According to HSE06 on r2SCAN geometries, an O atom (bonded to 3 Ga; 3.68 Å from the defect) at interstitial H (charge +1; as a hydroxyl; nearest metals In at 2.5 Å, In at 2.7 Å, In at 2.7 Å, Zn at 2.7 Å and Ga at 2.7 Å) in amorphous InGaZnO4 (cooled at 3 K/ps) (remark: such values missed their lab check; a learned potential made the glass) has a ¹⁷O quadrupolar coupling constant C_Q of 6.57 MHz.
According to DFT-r2SCAN, an O atom (bonded to 2 In and 2 Ga; 2.88 Å from the defect) at interstitial H (charge -1; as H on metal; nearest metals Ga at 1.6 Å, Ga at 2.0 Å, Ga at 2.8 Å, In at 3.2 Å and In at 3.2 Å) in amorphous In-Ga oxide (In:Ga = 1:1) (remark: such values missed their lab check; a learned potential made the glass; usually not the lowest form at this charge) has a ¹⁷O quadrupolar coupling constant C_Q of 0.57 MHz and an asymmetry parameter of the nuclear quadrupole interaction of 0.67.
At the LAK on r2SCAN geometries level, an O atom (bonded to 2 In, 1 Ga and 1 Zn; 2.68 Å from the defect) at interstitial H (charge -1; as H on metal; nearest metals Ga at 1.8 Å, In at 2.1 Å, Zn at 2.6 Å, Zn at 2.7 Å and In at 3.0 Å) in amorphous In-Ga-Zn oxide (In:Ga:Zn = 2:1:1) (remark: such values missed their lab check; a learned potential made the glass; usually not the lowest form at this charge) shows a ¹⁷O quadrupolar coupling constant C_Q of 3.24 MHz.
According to LAK on r2SCAN geometries, an O atom (bonded to 1 In and 2 Zn; 3.81 Å from the defect) at an O vacancy holding one H (charge +1; as H on metal; the missing O was bonded to 2 In and 2 Zn; nearest metals Zn at 1.8 Å, Zn at 1.9 Å, In at 2.0 Å, In at 2.6 Å and In at 3.7 Å) in amorphous multicomponent oxide with In, Ga and Zn cations in a mole ratio of 4:2:3 (remark: such values missed their lab check; a learned potential made the glass) has a ¹⁷O quadrupolar coupling constant C_Q of 4.55 MHz.